DFT results

crystal & space group & case & functional & remark & result \\
\hline
monoclinic ZrO$_{2}$ & P2$_{1}$/c & point defect Se$_{O}$, charge +1, spin 1/2, on the O site with 3 Zr at a mean 2.09 Å, about C1 symmetry, nucleus: O with 4 Zr at 2.14 to 2.36 Å, 2.96 Å from the atom with the most spin & r²SCAN on HSE06 geometries & this charge is never the stable one & electric quadrupole interaction constant eQV_zz/h of O-17 -0.86 MHz; ∫(ρ↑ − ρ↓) dV over the atom's Voronoi cell 0.019 electrons \\
HfO$_{2}$ (hafnium oxide) & Pca2$_{1}$ & nearest-neighbor N$_{O}$–Ti$_{Hf}$ pair, charge 0, spin 1/2, on the O site with 3 Hf at a mean 2.10 Å, about C1 symmetry, nucleus: O with 3 Hf at 2.04 to 2.15 Å, 2.86 Å from the atom with the most spin & r²SCAN on HSE06 geometries & this charge is never the stable one; the electron may be partly the host's own & electric quadrupole interaction constant eQV_zz/h of O-17 1.90 MHz; ∫(ρ↑ − ρ↓) dV over the atom's Voronoi cell 0.018 electrons \\
theta-Al2O3 & C2/m & N on O's site next to N on O's site, charge +1, spin 1/2, on the O site with 3 Al at a mean 1.79 Å and the O site with 3 Al at a mean 1.79 Å, about C2h symmetry, nucleus: O with 3 Al at 1.76 to 1.88 Å, 2.96 Å from the atom with the most spin, mean of 4 alike & r²SCAN on HSE06 geometries & this charge is never the stable one & electric quadrupole interaction constant eQV_zz/h of O-17 2.54 MHz; ∫(ρ↑ − ρ↓) dV over the atom's Voronoi cell 0.009 electrons \\
HfZrO4 & Pc & Si on Hf's site next to a vacancy of O, polar orthorhombic phase, Hf and Zr in alternate (001) planes, charge -1, spin 1/2, on the O site with 2 Hf and 1 Zr at a mean 2.11 Å, about C1 symmetry, nucleus: O with 1 Si at 1.73 Å, 1 Hf at 2.09 Å and 1 Zr at 2.28 Å, 1.73 Å from the atom with the most spin & DD-PBE0 on HSE06 geometries & the sign means little, as η is near 1 & electric quadrupole interaction constant eQV_zz/h of O-17 -2.87 MHz \\
monoclinic Ga$_{2}$O$_{3}$ & - & nearest-neighbor Be$_{Ga}$–Li$_{Ga}$ pair, charge -2, spin 1/2, on the Ga site with 4 O at a mean 1.84 Å and the Ga site with 6 O at a mean 2.00 Å, about C1 symmetry, nucleus: O with 3 Ga at 1.86 to 1.95 Å, 2.67 Å from the atom with the most spin & r²SCAN on HSE06 geometries & - & electric quadrupole interaction constant eQV_zz/h of O-17 4.70 MHz; ∫(ρ↑ − ρ↓) dV over the atom's Voronoi cell 0.078 electrons \\